| formula | case | method | remark | direct MPE electron capture cross section at 300 K (initial charge 0) [cm²] |
|---|---|---|---|---|
| monoclinic HfO2 | Rh_i center, net spin 1 μB at charge 0 and 0 μB at charge -1 | DD-r2SCAN + one-dimensional multiphonon theory with HSE06 coupling | one charge is never the lowest (negative U); a lower electronic state was found; one vibration describes it poorly; such values missed their lab check badly, and real capture can be far faster | 2.1e-15 |